DFT results

According to r²SCAN with HSE06 band edges, K on Ba's site in BaSrMgSi2O7 (P21) (in the growth that favours it most) (remark: further charges may be stable) has a formation energy with Fermi level at valence band top (charge 0) of 1.33 eV and a formation energy with Fermi level at valence band top (charge -1) of 2.92 eV.
According to r2SCAN meta-GGA, a random alloy of LaPd0.5Ni0.5Ge2 (Cmcm) has a formation energy of -0.85 eV per atom.
At the HSE06 hybrid DFT level, Zn substituting for In next to N substituting for P (ZnIn–NP) in InP shows a binding energy (positive if they attract) (N_P(0) + Zn_In(-1) → N_P–Zn_In(-1)) of -0.07 eV.
At the r2SCAN meta-GGA level, the (31-3) surface of eta2-CuAl (C2/m) (ending in Al over CuAl) shows an outer atoms move out from slab middle (Al) of -0.05 Å.